Computed values

Crystal, Symmetry, System, experiment, Functional, Remark, Result
wurtzite AlSb, "P6_3mc, hexagonal", mobile electrons, -, r²SCAN+SOC, -, thermopower at 600 K for a doping level of 1e+18 cm⁻³ -692 μV/K; thermopower at 600 K for a doping level of 1e+19 cm⁻³ -493 μV/K; thermopower at 600 K for a doping level of 1e+20 cm⁻³ -296 μV/K; thermopower at 600 K for a doping level of 1e+21 cm⁻³ -113 μV/K
K2SiAs2, Ibam, at 300 K, -, r²SCAN+rVV10, -, median MFP of heat-carrying phonons 18 nm; median heat-carrier speed 2.1 km s⁻¹; median relaxation time of heat-carrying phonons 6.8 ps
Ga2Te3, Imm2, -, -, HSE06, -, ε_inf 8.96; optical refractive index 2.99; optical anisotropy Δn 0.021; below-bandgap Fresnel reflectance 0.249; α_e 27.1 Å³ per formula unit
LaScMoO6, P312, -, -, r²SCAN, -, largest linear electro-optic coefficient 4.05 pm/V; largest product of the cubed refractive index and the Pockels coefficient 44.0 pm/V; maximum electro-optic figure of merit n³r/ε (ε along the field) 1.26 pm/V
K2SnO2, "P2_12_12_1, orthorhombic", -, -, r²SCAN, signs depend on the cell's orientation, electronic EO coefficient r63^el 0.66 pm/V; electronic EO coefficient r52^el 0.70 pm/V; electronic EO coefficient r41^el 0.68 pm/V
W2NiB2, "Immm, orthorhombic", mobile electrons, -, r²SCAN+SOC, "The undoped crystal's own electrons and holes change the coefficient by 10 μV/K or more up to 10²¹ per cm³ at 300 K, up to 10²¹ at 600 K and up to 10²¹ at 900 K, and the second set's often at heavier doping and lower temperature too. Those values, of which some even have their sign reversed, hang on the overlap, and on giving electrons and holes the same relaxation time. r2SCAN can close a real gap. HSE06 gives these bands no gap", thermopower at room temperature for a doping level of 1e+18 cm⁻³ 3 μV/K; thermopower at room temperature for a doping level of 1e+19 cm⁻³ 3 μV/K; thermopower at room temperature for a doping level of 1e+20 cm⁻³ 2 μV/K; thermopower at room temperature for a doping level of 1e+21 cm⁻³ -5 μV/K
fcc Ca, -, -, "linear thermal expansion coefficient 22.3 10⁻⁶/K (α, fcc, 273 to 673 K, average over range), Grüneisen parameter 1.16 (from cV/beta extrapolated to 0 K)", r²SCAN, -, average linear thermal expansion coefficient at room temperature 18.8 ×10⁻⁶ K⁻¹; fully quasi-harmonic thermal expansion coefficient at room temperature 20.0 ×10⁻⁶ K⁻¹; electronic contribution to the thermal expansion coefficient 0.1 ×10⁻⁶ K⁻¹; Grüneisen parameter γ at room temperature 1.04; rate of pressure rise with temperature at constant volume at room temperature 1.0 MPa/K; volumetric expansion from zero-point vibrations relative to the static lattice 0.51 % of volume
Bi2PdO4, "P4/ncc, tetragonal", evaluated at temperature T = 600 K, -, r²SCAN, -, κ_L ∥ a (within one 100 nm grain) 1.9 W/(m K); phonon thermal conductivity in the b direction inside one 100 nm grain 1.9 W/(m K); lattice thermal conductivity along the c axis within a single 100 nm grain 2.2 W/(m K)
CuBS2, P21, -, -, r²SCAN, -, "refractive index n for polarisation along θ = 87° from z, φ = 0° from x 2.771; n (E ∥ b) 2.797; refractive index n_c (E ∥ c) 3.014"
InSiP3, "Pnma, orthorhombic", mobile electrons, -, HSE06+SOC, -, peak τ-scaled power factor σS²/τ at room temperature under the constraint abs(S) ≥ 100 μV K⁻¹ 12 ×10¹⁰ W/(m K² s)
EuZn2Ge2, P4/nmm, -, -, r²SCAN, without LO-TO splitting, highest phonon wavenumber at q = 0 (without LO–TO splitting) 244 1/cm
LiNbO3-type ZnSnO3, R3c, electrons, -, HSE06+SOC, -, thermopower at 600 K for a doping level of 1e+18 cm⁻³ -400 μV/K; thermopower at 600 K for a doping level of 1e+19 cm⁻³ -210 μV/K; thermopower at 600 K for a doping level of 1e+20 cm⁻³ -68 μV/K
SrBi2Te4, "R-3m, rhombohedral", -, -, r²SCAN and r²SCAN+rVV10, -, static ε_r 36.0
C8H6O5Zn, "C2/c, monoclinic", -, -, r²SCAN+rVV10 and r²SCAN, -, frequency ω of the strongest infrared-active mode 3294 1/cm; IR intensity of the most intense mode 2226 km/mol; total intensity of the IR-active modes 10972 km/mol; highest polar longitudinal optical phonon frequency 3360 1/cm
Mg5NiO6, C2/m, at 300 K, -, r²SCAN+U, -, median MFP of heat-carrying phonons 97 nm; median heat-carrier speed 5.4 km s⁻¹; median relaxation time of heat-carrying phonons 16 ps
Ba3LaInSe6, "R-3c, rhombohedral", -, -, r²SCAN+rVV10, -, specific heat at constant volume at 298 K 0.235 J/g·K
CaTa2N4, "Cmcm, orthorhombic", -, -, r²SCAN, has imaginary modes, "largest imaginary phonon frequency -131 1/cm; highest lattice vibrational frequency 892 1/cm; ω_LO,max at Γ 892 1/cm"
Ti2CN, P4/mmm, "N 1s core level, reference: TiN, in space group 225", -, r²SCAN, -, binding energy relative to the Fermi level 396.93 eV; binding energy shift ΔE_B -0.24 eV; core-level shift excluding final-state screening -0.22 eV; screening correction to the initial-state core-level shift -0.02 eV
CuCd2GaTe4, "I-42m, tetragonal", valence-band holes, -, HSE06+SOC, -, thermopower at 900 K for a doping level of 1e+18 cm⁻³ 607 μV/K; thermopower at 900 K for a doping level of 1e+19 cm⁻³ 412 μV/K; thermopower at 900 K for a doping level of 1e+20 cm⁻³ 225 μV/K; thermopower at 900 K for a doping level of 1e+21 cm⁻³ 86 μV/K
Cu2MoTe4, "I-42m, tetragonal", valence-band holes, -, r²SCAN+SOC, "The undoped crystal's own electrons and holes change the coefficient by 10 μV/K or more up to 10¹⁹ per cm³ at 600 K and up to 10²⁰ at 900 K, and the second set's often at heavier doping and lower temperature too. Those values hang on the gap, and on giving electrons and holes the same relaxation time. r2SCAN usually makes a gap too narrow. HSE06 gives these bands a gap of 0.71 eV", peak τ-scaled power factor σS²/τ at 600 K under the constraint abs(S) ≥ 100 μV K⁻¹ 20 ×10¹⁰ W/(m K² s)
Ni3Se4O10Cl2, "C2/m, monoclinic", -, -, r²SCAN+U and HSE06, -, highest polar longitudinal optical phonon frequency 910 1/cm
Sn2O(CO3), "P2_12_12_1, orthorhombic", "Sn 3d level, reference: white tin, in space group 141", -, r²SCAN, -, binding energy relative to the valence band maximum 485.35 eV; binding energy shift ΔE_B 0.45 eV; core-level shift excluding final-state screening -1.49 eV; screening correction to the initial-state core-level shift 1.94 eV
CaNi2Si, "P6_3/mmc, hexagonal", -, -, r²SCAN, -, highest lattice vibrational frequency 406 1/cm; first moment of the normalized phonon density of states 206 1/cm; first-moment Debye temperature 395 K; largest gap in the phonon spectrum 73 1/cm; zero-point energy 38.3 meV/atom; specific heat at constant volume at 298 K 0.489 J/g·K
Ti4CN, "P2_1/c, monoclinic", -, -, r²SCAN, -, electron–phonon coupling constant λ 0.35; percentage of the electron-phonon coupling constant λ from the three lowest branches 12 %; SC transition temperature (Tc) 0.17 K; T_c^aniso 0.20 K; McMillan superconducting critical temperature 0.19 K; superconducting transition temperature from the Allen–Dynes formula 0.19 K
Ba2NiN2, "I4/mmm, tetragonal", -, -, r²SCAN, -, rms thermal displacement of Ba atoms parallel to c at 298 K 0.097 Å; rms displacement of Ba perpendicular to c at 298 K 0.096 Å; rms thermal displacement of Ni atoms parallel to c at 298 K 0.093 Å; rms displacement of Ni perpendicular to c at 298 K 0.092 Å; rms thermal displacement of N atoms parallel to c at 298 K 0.099 Å; rms displacement of N perpendicular to c at 298 K 0.119 Å
Ca3SnSe4, P4/mmm, at 300 K, -, r²SCAN+rVV10, -, κ_L ∥ a (within one 100 nm grain) 4.4 W/(m K); phonon thermal conductivity in the b direction inside one 100 nm grain 4.4 W/(m K); lattice thermal conductivity along the c axis within a single 100 nm grain 1.8 W/(m K)
Nd2O2Se, "P-3m1, trigonal", evaluated at temperature T = 600 K, -, r²SCAN, -, phonon frequency at which cumulative κ_lat reaches 50% of the total 77 1/cm; phonon frequency at which cumulative κ_lat reaches 90% of the total 129 1/cm
LuNi4Cd, "F-43m, cubic", -, -, r²SCAN, -, bulk resistivity at room temperature 11.0 uOhm cm
post-perovskite CaSnO3, -, mobile electrons, -, r²SCAN+SOC, -, thermopower at 900 K for a doping level of 1e+18 cm⁻³ -505 μV/K; thermopower at 900 K for a doping level of 1e+19 cm⁻³ -309 μV/K; thermopower at 900 K for a doping level of 1e+20 cm⁻³ -134 μV/K
TiFeRhAl, F-43m, -, -, r²SCAN, without LO-TO splitting, highest phonon wavenumber at q = 0 (without LO–TO splitting) 340 1/cm
Zr3In, Pm-3m, -, -, r²SCAN, -, average on-site force constant of Zr 112 N/m; average on-site force constant of In 118 N/m
Bi2NiPtO6, "R3, rhombohedral", evaluated at temperature T = 600 K, -, r²SCAN+U, -, cubic anharmonicity of the forces at classical thermal amplitudes as a percentage of the harmonic term 22; percent 4-phonon contribution to τ⁻¹ of heat-carrying phonons 10; coherence contribution to lattice thermal conductivity in percent 21